DFT results

gaseous ZnH(OH)⁻, doublet, anion of: hydrido(hydroxo)zinc by ωB97X-D3(BJ) (remark: the ion is at best metastable) → zero-point energy 0.459 eV